Computed values

We ran r²SCAN on an O atom (bonded to 2 In and 1 Ga; to 3 In and 1 Ga without the defect; 3.45 Å from the defect) at an O vacancy (charge 0; the missing O was bonded to 3 In; nearest metals In at 1.7 Å, In at 2.1 Å, In at 2.4 Å, Ga at 2.9 Å and Ga at 3.5 Å) in amorphous InGaZnO4 cooled from the melt at 3 K/ps (remark: not checked against measurements; a learned potential made the glass; with the core hole its sign may differ) and found that its initial-state ΔBE(O 1s) vs. the O mean in the defect-free film is -0.33 eV and its change in the atom's initial-state O 1s binding energy on introducing the defect is -0.32 eV.